First-principles data

When Ce4CIBr4 [C2/m, monoclinic] is calculated with r²SCAN+U, the formation enthalpy is -1.65 eV per atom.